Calculated properties

r2SCAN meta-GGA gives triclinic ZnTa<sub>2</sub>O<sub>5</sub> (P-1) a formation energy of -2.47 eV per atom.

r2SCAN meta-GGA gives the (101) surface of Pd8Si (I4/mmm) a surface energy of 1.52 J/m².

r2SCAN+rVV10 gives tetragonal Ta<sub>4</sub>SiBi<sub>2</sub> (I4/mcm) (spin polarization neglected) a density of 14.25 g/cm³, a cohesive energy of 6.33 eV/atom and a states at Fermi level of 0.522 per eV per atom.

r2SCAN meta-GGA gives rocksalt-derived Mg<sub>2</sub>NbN<sub>3</sub> (C2/m) a density of 4.88 g/cm³, an energy above competing phases of 17 meV/atom and a cohesive energy of 5.26 eV/atom.

r2SCAN meta-GGA predicts that monoclinic ScOsO<sub>4</sub> (P2/c) has a density of 7.28 g/cm³, an energy above competing phases of 10 meV/atom and a cohesive energy of 6.15 eV/atom.

r2SCAN+U gives NiFeHTeO6 (P21) a calculated least direct gap of 2.12 eV.

r2SCAN meta-GGA gives orthorhombic CaRuInGe<sub>2</sub> (Pbcm) a volume of 21.7 Å³ per atom.

r2SCAN meta-GGA gives monoclinic Th<sub>3</sub>Mo<sub>2</sub>N<sub>7</sub> (Pm) a formation energy of -1.30 eV per atom.

diffusion Monte Carlo on cohesion (with LDA's fixed nodes) predicts that cristobalite-type boron arsenate has a cohesive energy by diffusion Monte Carlo of 5.30 eV per atom.

r2SCAN meta-GGA predicts that tetragonal Ba<sub>3</sub>Nb<sub>5</sub>O<sub>15</sub> (P4/mbm) has a density of 5.82 g/cm³, an energy above competing phases of 1 meV/atom, a cohesive energy of 6.64 eV/atom and a states at Fermi level of 0.11 per eV per atom.

DFT (HSE06) predicts that cubic LiFeCr<sub>4</sub>S<sub>8</sub> (F-43m) (start: HSE06) has a band gap of the HSE06 run from which G0W0 starts of 1.45 eV.

r2SCAN+U predicts that tetragonal CrVWO<sub>6</sub> (P-42<sub>1</sub>m) has a bulk modulus of 229 GPa.